DFT results

Within GGA-PBEsol, Mg3Zr4N7 [I4/mmm, #139] is found to have a density of 5.63 g cm⁻³, an energy relative to the most stable decomposition products of 25 meV atom⁻¹ and an electronic DOS g(E_F) of 0.10 per eV per atom.